Simulation summary

When monoclinic SiSe₂ [#14] (scheme: MBD, parts: layers) is calculated with HSE06+MBD (on r²SCAN+rVV10's structures), the exfoliation energy per unit area (HSE06+MBD) is 11.9 meV/Å^2.